Calculated properties

Zr<sub>3</sub>MnOs<sub>2</sub> (space group P-3m1) was studied in Meep, on r2SCAN, where its dense L/S contrast of the mask equals 91.2 % and its reticle-induced offset in best focus between two pitches equals 9.8 nm.
The (40-1) surface of Pd5Te2 (space group C2/m) was studied in r2SCAN+rVV10, where its E<sub>vac</sub> − E<sub>F</sub> equals 4.79 eV.
Within Boltzmann equation in the hybrid HSE06, with O's mass set to 300, AlGeO3 (space group P-31m) (temperature: 300, mass of: O, mass: 300.0) is found to have a HSE06 Boltzmann-transport mean phonon thermal conductivity at 300 K with mass substitution on one element of 17.38 W/m-K, a maximum directional κ<sub>lat</sub> at T = 300 K from the phonon BTE with HSE06 force constants and an artificial mass for one element of 19.36 W/m-K, a smallest principal value of the HSE06 BTE lattice thermal conductivity tensor at 300 K with the mass of one element artificially altered of 13.42 W/m-K, a ratio of maximum to minimum directional lattice thermal conductivity at 300 K from the Boltzmann transport equation with HSE06 and a modified atomic mass for one element of 1.44, an average κ<sub>L</sub> without isotope scattering at 300 K (HSE06 BTE, one element's mass modified) of 17.52 W/m-K and a phonon ⟨Γ/ω⟩ at 300 K (HSE06, BTE, modified mass for one element) of 1.00 %.
Within r2SCAN+rVV10, LiBi4Nb3O14 (space group C2/c) is found to have a ρ<sub>calc</sub> of 7.54 g/cm3, an energy relative to competing phases of -8 meV per atom and an E<sub>coh</sub> of 5.52 eV/atom.
AlMoO<sub>3</sub> (space group C2/c) was studied in r2SCAN+U, where its formation energy equals -2.58 eV/atom.
Within HSE06, BiRhTe (space group P2<sub>1</sub>3) is found to have a calculated smallest direct gap of 0.65 eV, a ρ<sub>calc</sub> of 10.54 g/cm3 and an energy relative to competing phases of -90 meV per atom. Experiment gives BiRhTe (pyrite type) a density of 10.61 g/cm³ (298 K, X-ray density).
SrGa<sub>2</sub> (space group P6/mmm) was studied in r2SCAN, harmonic, where its r2SCAN-calculated lowest optical vibrational frequency at Γ (minus sign for imaginary modes) equals 86 cm^-1, its r2SCAN maximum zone-center phonon frequency without the nonanalytic correction equals 218 cm^-1, its lowest r2SCAN phonon frequency at zone-boundary points q = G/2 (negative if imaginary) equals 64 cm^-1, its most negative vibrational frequency with the r2SCAN meta-GGA (0 if all frequencies are real) equals 0 cm^-1, its highest r2SCAN phonon frequency equals 227 cm^-1 and its mean phonon wavenumber at the r²SCAN level equals 125 cm^-1.
Zn2Sn3O8 (space group C2/m) was studied in a photodiode's simulation (drift-diffusion, with HSE06's gap and AMSET on r2SCAN's bands), where its bandwidth (BW) as a photodiode equals 4.53 GHz, its bandwidth-efficiency product equals 4.40 GHz, its saturation current density J<sub>sat</sub> equals 374.5 A/cm² and its QE at 355 nm equals 97 %.
Within phonons at Γ and the response to a field (r2SCAN+rVV10), In<sub>4</sub>Se<sub>3</sub>S (space group Cm) (temperature: 600, bands: hse06, carriers: holes, doping: 19) is found to have an ε<sub>s</sub> (AMSET input) of 9.4 and an effective POP energy of 29 meV.
Within HSE06, CuNiMnO4 (space group Imma) is found to have a HSE06 maximum zone-center phonon frequency without the non-analytical term correction of 705 cm^-1, a HSE06 I<sub>IR</sub> of the most intense line of 1738 km/mol per formula unit, a HSE06 total integrated infrared absorption intensity per unit volume of 69.05 km/mol per Å³, a HSE06 intensity of the strongest IR band as a share of the total IR intensity of 35 % and a strongest IR-active phonon frequency from the HSE06 hybrid functional of 411 cm^-1.
Within Boltzmann equation in r2SCAN, Gd<sub>2</sub>Cl<sub>3</sub> (space group C2/m) (remark: without scattering by spins) is found to have a lattice thermal conductivity anisotropy κ<sub>max</sub>/κ<sub>min</sub> at 300 K (r2SCAN) of 4, a κ<sub>lat</sub> along the lowest-conductivity axis (T = 300 K, r²SCAN) of 1.21 W/m-K and a κ<sub>l</sub>,avg (300 K, phonon BTE, r2SCAN) of 2.93 W/m-K.
Within r2SCANh, ZrSiO4 (space group I41/amd) is found to have a low-frequency dielectric constant of 12.0. In experiments on it, the static permittivity is 12 (tetragonal).
Within r2SCAN+U, cubic HfV<sub>2</sub>O<sub>7</sub> (space group Pa-3) is found to have a formation energy of -2.82 eV/atom.
Within HSE06, Mg<sub>4</sub>As<sub>2</sub>O<sub>9</sub> (space group P-3c1) is found to have a calculated smallest direct gap of 5.58 eV, a calculated band gap in the presence of spin-orbit coupling of 5.55 eV, a ρ<sub>calc</sub> of 4.45 g/cm3 and an energy relative to competing phases of 85 meV per atom.
Within r2SCAN+rVV10, Mg<sub>4</sub>ZnTe<sub>5</sub> (space group R3m) is found to have a cell volume per atom of 32.3 Å³/atom.
SrZnOSe (space group P6<sub>3</sub>mc) (temperature: 600) was studied in Boltzmann equation in r2SCAN, where its mean relative phonon linewidth at 600 K (BTE, r2SCAN) equals 3.50 %.
Within r2SCAN, the (01-18) face of Cu<sub>3</sub>Zr<sub>3</sub>Te<sub>8</sub> (space group R-3m) is found to have a surface energy γ of 0.23 J/m^2.
Within DD-r2SCANH with spin-orbit coupling, BaTiN2 (space group P4/nmm) is found to have a calculated energy band gap of 1.83 eV.
La3MgN (space group Pm-3m) was studied in Meep, on r2SCAN, where its extinction ratio of the wire-grid polariser at a wavelength of 365 nm equals 13.0 dB and its transmission of the wire grid at 365 nm equals 58 %.
La3YS6 (space group R-3) was studied in DD-RSH-CAM with spin-orbit coupling, where its calculated bandgap difference (lowest direct − fundamental, DD-RSH-CAM) equals 0.00 eV.
Within Boltzmann equation in r2SCAN, Ra<sub>3</sub>ZnO<sub>4</sub> (space group R-3c) is found to have a relative coherence contribution to the lattice thermal conductivity at 300 K (BTE, r2SCAN) of 22.92 %, a κ<sub>L</sub> anisotropy (max/min) at 300 K from the r²SCAN phonon BTE of 1.02, a κ<sub>lat</sub> along the lowest-conductivity axis (T = 300 K, r²SCAN) of 1.53 W/m-K, a mean relative phonon linewidth at 300 K (BTE, r2SCAN) of 5.63 % and a κ<sub>l</sub>,avg (300 K, phonon BTE, r2SCAN) of 1.54 W/m-K.
The (01-15) face of Cu<sub>3</sub>Sc<sub>3</sub>Te<sub>8</sub> (space group R-3m) was studied in r2SCAN (remark: perhaps lowered by a distortion), where its surface energy γ equals 0.35 J/m^2.
YFe4Al (space group F-43m) was studied in r2SCAN, where its shear modulus of elasticity equals 45 GPa and its Young's modulus of elasticity equals 113 GPa.
Within r2SCAN, the (111) face of L12-ordered Mn<sub>3</sub>Ir is found to have an E<sub>vac</sub> − E<sub>F</sub> of 4.66 eV.
CaBi2Se4 (space group R-3m) was studied in r2SCAN's bands fitted to HSE06's (with spin-orbit coupling), where its HSE06+SOC band gap of the bands used equals 0.58 eV.
BeZnPb<sub>2</sub>As<sub>4</sub> (space group I-4) was studied in r2SCAN, where its cell volume per atom equals 24.9 Å³/atom.
Li<sub>6</sub>MgIn<sub>2</sub> (space group Pnnm) was studied in r2SCAN, where its formation energy equals -0.26 eV/atom.
Mg<sub>2</sub>VN<sub>3</sub> (space group Cmc2<sub>1</sub>) was studied in HSE06, where its calculated smallest direct gap equals 3.53 eV, its ρ<sub>calc</sub> equals 3.29 g/cm3 and its energy relative to competing phases equals -79 meV per atom.
RbSnH (space group P2<sub>1</sub>/m) was studied in r2SCAN+rVV10, where its ω<sub>max</sub>(Γ) without LO-TO splitting equals 1540 cm^-1, its Raman efficiency of the most intense line between 120 and 400 cm⁻¹ equals 6658.1 10⁻⁹ per cm and steradian, its area of the most intense Raman band in the 120–400 cm⁻¹ range as a percentage of the full-spectrum area equals 27 % and its differential Raman cross-section per unit volume summed over all non-LO lines between 120 and 400 cm⁻¹ equals 11912.5 10⁻⁹ per cm and steradian.
Within r2SCAN, Fe<sub>3</sub>Ir<sub>5</sub> (space group Cmmm) is found to have a cell volume per atom of 13.6 Å³/atom.
Within r2SCAN, CsSbTeO<sub>6</sub> (space group Imma) is found to have a ρ<sub>calc</sub> of 5.94 g/cm3, an energy relative to competing phases of -86 meV per atom and an E<sub>coh</sub> of 4.02 eV/atom.
Within r2SCAN, Pm2Se3 (space group Pnma) is found to have a shear modulus of elasticity of 35 GPa and a Young's modulus of elasticity of 91 GPa.